Computed values

Crystal, Space group, System, Functional, Remark, Formation energy [eV], measured
Ni3Si, #221, "V_Si^0, removed Si referred to the pure element", r2SCAN+rVV10 on rescaled r2SCAN geometries, not checked against measurements, 3.87, -
V2N, #162, "Vac_V^0, removed V referred to the pure element", RPBE on rescaled r2SCAN geometries, not checked against measurements, 2.48, -
Ti2N, #136, "V_N^0, removed N referred to the pure element", r²SCAN, not checked against measurements, 4.51, -
W, #229, V_W^0, r²SCAN, not checked against measurements, 3.56, W (Im-3m): vacancy formation energy = 4 eV (positron annihilation)
Ti2AlN, #194, "V_Ti^0, removed Ti referred to the pure element", RPBE on rescaled r2SCAN geometries, not checked against measurements, 3.25, -
WN, #221, "V_W^0, removed W referred to the pure element", RPBE on rescaled r2SCAN geometries, not checked against measurements, 3.71, -
Ni2Si, #62, "V_Ni^0, the lowest of the inequivalent Ni sites, removed Ni referred to the pure element", r²SCAN, not checked against measurements, 1.18, -
NiAl, #221, "V_Al^0, reconstructed, with one Ni atom moved from its own site to a site of Al, removed Al referred to the pure element", PBEsol on rescaled r2SCAN geometries, not checked against measurements, 2.21, -
OsAl, #221, "V_Al^0, reconstructed, with one Os atom moved from its own site to a site of Al, removed Al referred to the pure element", r2SCAN+rVV10 on rescaled r2SCAN geometries, not checked against measurements, 3.31, -
RhAl, Pm-3m, "neutral Rh vacancy, removed Rh referred to the pure element", PBEsol on rescaled r2SCAN geometries, not checked against measurements, 1.90, -
TaN, #189, "V_Ta^0, the lowest of the inequivalent Ta sites, removed Ta referred to the pure element", r2SCAN+rVV10 on rescaled r2SCAN geometries, not checked against measurements, 3.38, -
Ti2AlC, #194, "V_C^0, removed C referred to the pure element", RPBE on rescaled r2SCAN geometries, not checked against measurements, 3.00, -
Nb2N, P-31m, "neutral N vacancy, the lowest of the inequivalent N sites, removed N referred to the pure element", PBEsol on rescaled r2SCAN geometries, not checked against measurements, 3.82, -
CoAl, Pm-3m, "neutral Co vacancy, removed Co referred to the pure element", r2SCAN+rVV10 on rescaled r2SCAN geometries, "not checked against measurements; run without spin, though r2SCAN would give the crystal moments", 1.07, -
HfN, #225, "V_Hf^0, removed Hf referred to the pure element", RPBE on rescaled r2SCAN geometries, not checked against measurements, 1.08, -
Ti2CN, I41/amd, "neutral C vacancy, reconstructed, with one N atom moved from its own site to a site of C, removed C referred to the pure element", r2SCAN+rVV10 on rescaled r2SCAN geometries, not checked against measurements, 1.33, -
W2C, #162, "V_W^0, removed W referred to the pure element", r²SCAN, not checked against measurements, 1.37, -
Os, #194, V_Os^0, r²SCAN, not checked against measurements, 3.33, -
Mo3Al, #223, "V_Al^0, removed Al referred to the pure element", r2SCAN+rVV10 on rescaled r2SCAN geometries, not checked against measurements, 3.88, -
TiN, Fm-3m, "neutral Ti vacancy, removed Ti referred to the pure element", r²SCAN, not checked against measurements, 3.05, -
RuAl, Pm-3m, "neutral Al vacancy, reconstructed, with one Ru atom moved from its own site to a site of Al, removed Al referred to the pure element", RPBE on rescaled r2SCAN geometries, not checked against measurements, 3.55, -
TaSi2, #180, "V_Ta^0, removed Ta referred to the pure element", r2SCAN+rVV10 on rescaled r2SCAN geometries, not checked against measurements, 3.46, -
ZrSi2, Cmcm, "neutral Si vacancy, the lowest of the inequivalent Si sites, removed Si referred to the pure element", r2SCAN+rVV10 on rescaled r2SCAN geometries, not checked against measurements, 0.94, -
TiAl3, #139, "V_Ti^0, removed Ti referred to the pure element", PBEsol on rescaled r2SCAN geometries, not checked against measurements, 2.59, -